DFT results

InGaZnO4 in the amorphous state, reaction Ga-O + H2O → Ga-OH + H-O of one molecule with one Ga-O bond, at one 1.84 Å bond picked for a low transition state and for a low product, with the attacked Ga bonded to 4 O, and the leaving O to 2 Ga and 1 Zn at angles of 111° and 123° to the bond, in the product by r²SCAN+rVV10 (remark: a learned potential made the glass; other bonds change too; the molecule splits at another bond first; the attacked bond doesn't fully break) -> distance between the attacked Ga and the leaving O 1.93 angstrom, distance from the molecule-derived O to the attacked Ga site 1.98 angstrom, internuclear distance r from the transferred H to the O of the attacking molecule 2.20 angstrom, d(O_leaving–H_transferred) 0.97 angstrom